[ωB97X-D3(BJ)] homogeneous gas-phase protolytic reaction between Ta(CH3)2Cl2I and HI producing Ta(CH3)Cl2I2 and CH4: reaction entropy at 298 K and 1 bar = -3.1 J/(mol K), zero-point contribution to the reaction enthalpy = 11.3 kJ/mol
[TASK] an O vacancy with 2 N in place of 2 O beside it near the interface of monoclinic HfO2(001) on amorphous SiO2, 0.2 Å into the monoclinic HfO2 from interface 1 (remark: one site in one model; a metastable level in HSE06; involves a charge at which two N have bonded as N2 or its anion; a nearby site is lower; a lower state of another sort isn't counted; the defect moves or rebonds away from this site; includes a wider rearrangement of the stack; the same calculation in HSE06 missed its lab check): transition level above valence band of monoclinic HfO2 (+4/+3) = 1.41 eV
[DFT-r2SCAN] amorphous InGaZnO_x (In/Ga/Zn molar ratio 5/1/6), O atom (bonded to 1 In and 3 Zn; 3.10 Å from the defect) at interstitial H (charge -1; as H on metal; nearest metals Zn at 1.6 Å, In at 2.0 Å, Zn at 2.4 Å, Zn at 2.6 Å and Zn at 3.2 Å) (remark: such values missed their lab check; a learned potential made the glass; usually not the lowest form at this charge; includes a lasting rearrangement of the glass): quadrupole coupling C_Q of ¹⁷O = -4.50 MHz, field-gradient asymmetry η = 0.66
[BEEF-vdW on rescaled rev-vdW-DF2 geometries] inward B diffusion at Mo(111), 1.9 B atoms/nm², from the lowest-energy site within 2.15 Å below the surface to the lowest-energy site at a depth of 2.15–4.3 Å (remark: not checked against measurements; a host atom moved far off its site): overall barrier (without zero-point energy) = 2.02 eV
[DFT-r2SCAN] SiGe:Be (F-43m, [Be] = 1.5×10²¹ cm⁻³, 6.25% of the Si sublattice), ordered alloy, periodically repeated neutral dopants, lattice constants fixed at the undoped r2SCAN values, no SOC (remark: not checked against measurements): Fermi level below the valence band edge (undoped host with as many holes in rigid bands) = 0.673 eV, density of states at the Fermi level (undoped host with as many holes in rigid bands) = 7.8e+21 per eV per cm³
[PBE0-D3(BJ)/SMD//B3LYP-D4] cleavage of the Si-O bond at Si(CH3)2-O by the HF2⁻ anion in water, low-κ organosilicate ring model Si(CH3)2O(SiH2O)3, 3 additional explicit water molecules, 1 M etchant, associative mechanism (remark: this method missed its lab check; the change with temperature is unreliable): log10 of the Eyring rate per bond in s⁻¹ (80 °C, 1 mol/L of etchant) = -0.5
[transition-state theory on rev-vdW-DF2//r²SCAN+rVV10] a-SiO2 (4.1 OH/nm²), reaction O-H* + O-SiHMe(OEt)* → (O)2SiHMe* + EtOH (later ligand exchange; following O-H* + SiHMe(OEt)2 → O-SiHMe(OEt)* + EtOH; the grafted Si is bonded to one O of the surface), in-plane supercell area of 1.45 nm² (remark: r2SCAN+rVV10 missed its lab check on barriers; one patch of a glass that a learned potential made; the reference surface relaxed to a lower form): log10 of the rate constant of crossing the barrier in s⁻¹ (100 °C) = -4.7, log10 of the rate constant of crossing the barrier in s⁻¹ (200 °C) = -1.2, log10 of the rate constant of crossing the barrier in s⁻¹ (300 °C) = 1.0, log10 of the rate constant of crossing the barrier in s⁻¹ (400 °C) = 2.6
[r²SCAN+rVV10] Fe(110) with an adatom, reaction FeCl2* + pyridine(g) → FeCl2(py)* (py = pyridine) at the added Fe atom (originally bonded to 4 Fe), surface area of 1.44 nm² per cell (remark: not checked against measurements; a state may be metastable): reaction energy of the ligand's uptake = -3.04 eV
[DFT-r2SCAN] amorphous InZnO_x (In/Zn = 1/2), Zn atom (bonded to 4 O at 1.92 to 2.10 Å), defect-free quenched configuration #5 (remark: such values missed their lab check; a learned potential made the glass): quadrupole coupling C_Q of ⁶⁷Zn = 15.4 MHz, field-gradient asymmetry η = 0.63
[RPBE//rev-vdW-DF2] reaction Rh(Me-amd)(CO)* → Rh(Me-amd)* + CO* on Si-terminated MnP-type RhSi(011) (axes b < a < c) precovered with 15.2 Si per nm², 1.58 nm² cell, Me-amd: N,N'-dimethylacetamidinate (remark: the surface itself rearranges; the barrier may be far too high, as the path may not begin at the reactant's lowest pose): reverse activation barrier from the separately adsorbed products = 0.14 eV
[DFT-r2SCAN] bixbyite In2O3 [Ia-3], germanium-silicon pair (GeIn–SiIn), charge +2, C1 symmetry, local vibrational mode: the highest of 5 found about its light atoms, mainly a stretch of O-Si (remark: its lab check passed, but had no case like this): harmonic wavenumber = 827 cm-1, harmonic wavenumber (³⁰Si in place of ²⁸Si at the defect's Si) = 820 cm-1, harmonic wavenumber (¹⁸O in place of ¹⁶O at an O 1.67 Å from the defect's Si) = 797 cm-1
[RPBE on r²SCAN geometries] amorphous W39Si23N38 with one W atom replaced by Au, mean across local environments, one per site (remark: not checked against measurements; a learned potential made the glass; only 1 site gave a value; sites were chosen for an easy hop of the host's atom): binding energy to a neighbouring W vacancy (positive if they attract) = 1.34 eV, activation energy of the vacancy hop relative to W's own (barrier difference less binding) = -1.53 eV
[DFT-HSE06] zinc-blende SiGe [F-43m], Re on Si's site, an ordered alloy, in its lowest form at each charge (remark: not checked against measurements): change in formation energy at a hydrostatic volume change of -1.5% (charge +1, Fermi level at the valence band top) = 39 meV, change in formation energy at a hydrostatic volume change of +1.5% (charge +1, Fermi level at the valence band top) = -37 meV, change in formation energy at -2% biaxial strain in the (001) plane in the most favourable orientation (charge +1, Fermi level at the valence band top) = 145 meV, change in formation energy at +2% biaxial strain in the (001) plane in the most favourable orientation (charge +1, Fermi level at the valence band top) = 93 meV, change in formation energy at -1% strain under uniaxial stress along [110] in the most favourable orientation (charge +1, Fermi level at the valence band top) = 84 meV, change in formation energy at +1% strain under uniaxial stress along [110] in the most favourable orientation (charge +1, Fermi level at the valence band top) = 23 meV
[rev-vdW-DF2] bilayer of H-WSTe (S-W-Te from the bottom) on H-WSTe (Te-W-S from the bottom) sliding from AbA BcB to AbA CaC stacking, site order: bottom to top, uppercase = anion (remark: not checked against measurements; sensitive to the choice of valence shells): interlayer binding energy = 22.82 meV/Å², sliding barrier = 18.73 meV per unit cell, sliding barrier per area = 1.931 meV/Å², peak interlayer shear stress = 506 MPa
[DFT-r2SCAN] amorphous InGaO_x (In/Ga = 3/1), In atom (bonded to 5 O; 3.37 Å from the defect) at interstitial H (charge +1; as a hydroxyl; nearest metals In at 2.6 Å, In at 2.6 Å, In at 2.6 Å, In at 2.8 Å and In at 3.2 Å) (remark: not checked against measurements; a learned potential made the glass; includes a lasting rearrangement of the glass; without the cell's charged background, about 0.2 eV higher per unit of positive charge; with the core hole its sign may differ): initial-state In 1s binding-energy shift (relative to its element's mean in the defect-free film) = 0.10 eV, initial-state In 1s binding-energy shift (relative to the same atom without the defect) = 0.05 eV
[r²SCAN+rVV10] MoCl5 adsorption on fluorinated bixbyite Y2O3(111), bridging F coverage 3.1 nm⁻², adsorbed without dissociation, 0.52/nm² (remark: not checked against measurements): adsorption energy (negative if bound) = -3.33 eV
[DFT-r2SCAN] amorphous In-Ga-Zn oxide (In:Ga:Zn = 1:3:6), O atom (neighbours Ga at 1.85 Å (which has 3 O), Zn at 1.96 Å (4 O), In at 2.14 Å (5 O); 3.1 Å from the defect) at an O vacancy holding one H (charge 0; as H on metal; the missing O was bonded to 1 Ga and 3 Zn; nearest metals Zn at 1.6 Å, Ga at 1.8 Å, Zn at 2.2 Å, Zn at 2.7 Å and Zn at 3.5 Å) (remark: not checked against measurements; a learned potential made the glass; this form is never the stable one in HSE06): isotropic ¹⁷O hyperfine coupling = -74.0 MHz, principal ¹⁷O hyperfine value (smallest in size) = -60.0 MHz, principal ¹⁷O hyperfine value (middle in size) = -60.0 MHz, principal ¹⁷O hyperfine value (largest in size) = -102 MHz
[DFT-r2SCAN] V_O near the a-La2O3/a-SiO2 interface, 0.5 Å deep in a-La2O3, measured from interface 1 (remark: one site in one model; the defect moves or rebonds away from this site; a lower state of another sort isn't counted; a lower structure may be missing; the same calculation in HSE06 missed its lab check): transition level above valence band of amorphous La2O3 (+2/+1) = 0.75 eV
[RPBE on rescaled r²SCAN geometries] Co [Fm-3m], pair of substitutional manganese (replacing cobalt) and interstitial oxygen atoms, periodic simulation cell of 108 sites (remark: not checked against measurements; the functionals find different magnetic states): binding energy (of the most stable configuration found, positive if they attract) = 0.221 eV
[optB86b-vdW on r²SCAN geometries] NbB2 [P6/mmm], platinum dopant on a niobium site (PtNb) (remark: not checked against measurements): solution energy (against bulk Pt and bulk Nb) = 3.75 eV
[B3LYP-D4/C-PCM with no outer waters] [Cr(H3SiO4)2(H2O)4]+ in aqueous media, octahedral, quartet, ligand bound by 2 O, protonated at O ×6; ligand, in any protonation state: silicate: O-H bond length of the most positive H = 0.972 Å, zero-point energy = 519.1 kJ/mol, coordination number of Cr = 6
[LAK on r²SCAN geometries] SiGe:Be (F-43m, N_Be = 3.7×10²⁰ cm⁻³, 1.56% of Ge sites), ordered alloy, periodically repeated neutral dopants, lattice constants fixed at the undoped r2SCAN values, no SOC (remark: not checked against measurements): shift of the valence band edge on doping (aligned at the host's cores) = 0.121 eV, spectral weight kept by the valence band edge = 92 %, share of the valence band edge on Be = 2.8 %, shift of the conduction band edge on doping (aligned at the host's cores) = 0.047 eV, spectral weight kept by the conduction band edge = 99 %, share of the conduction band edge on Be = 0.1 %
[one-shot HSE06 on r²SCAN+rVV10 orbitals and geometries] a free-standing (-111) film of 6 cation layers cut from monoclinic (P21/c) ZrO2, 2×1 cell, bare, doped with 1 Si for Zr per 89 Å² cell, dopants in the middle layers (remark: not checked against measurements; the k-mesh can miss a band edge): ionisation energy (face with the higher vacuum level) = 7.61 eV, ionisation energy (face with the lower vacuum level) = 7.42 eV, electron affinity (face with the higher vacuum level) = 2.64 eV, electron affinity (face with the lower vacuum level) = 2.45 eV, calculated band gap (counting any surface states) = 4.97 eV
[r²SCAN on r²SCAN+rVV10 geometries] clean C54 TiSi2(001) surface, surface Si atom (bonded to 3 Si and 4 Ti, and to C of the adsorbate; level with the adsorbate-free surface's top heavy atom) beside intact adsorbed HCHO, areal coverage of 0.64 per square nanometer (remark: the thin slab distorts; the surface is metastable, as it has a lower form): Bader charge of Si (ground state) = 0.13 e, Bader charge of Si (with the core hole, counting its charge) = -0.58 e